DFT results

Crystal	System	Functional	Remark	Result
H⁻ production by DEA to gas-phase BH(OH2) with B(OH2) as the neutral fragment	-	CCSD(T)//ωB97X-D3(BJ)	not checked against measurements; a structure keeps a stray imaginary mode; the neutral has a lower form	0 K thermochemical threshold energy 2.85 eV
4H-silicon carbide	W incorporated on the Si sublattice (WSi), 4H polytype, charge +1, spin 1/2, on the quasi-cubic site of Si, about Cs symmetry, nucleus: C with 3 Si at 1.89 to 1.91 Å and 1 W at 2.01 Å, 2.01 Å from the atom with the most spin	DFT-HSE06	-	¹³C Fermi contact term a -16.3 MHz; b(¹³C) (where A∥ = a + 2b) 1.82 MHz; integrated spin magnetization in the atom's Voronoi volume 0.026 electrons; net s-electron spin within the atom's projector augmented-wave sphere -0.002 electrons; integrated p spin density inside the atomic PAW sphere -0.007 electrons